When AuIn2(111) (Fm-3m, #225) (3.8-Å-thick slab) is calculated with GGA-PBEsol, the work function is 4.15 eV. When a (10-10) film of TaMo3N4 (about 7 Å thick, with As for the outermost N) is calculated with GGA-PBE, the work function is 5.02 eV. When a sheet of NbSeTe (P-3m1) (2 layers) is calculated with PBE+rVV10L, the work function is 5.03 eV. When a (10-10) slab of VP (thickness ≈ 8 Å, Se substituted for the outermost P) is calculated with GGA-PBEsol, the work function is 4.29 eV.